1. Sr3HfFeRuO9 in P3m1: SCAN+rVV10 (remark: doubtful: it includes the strain energy of another functional's geometry) energy of mixing ΔE_mix (reference states: Sr3HfFe2O9 and Sr3HfRu2O9, both in space group P-3m1) 9.917 meV/atom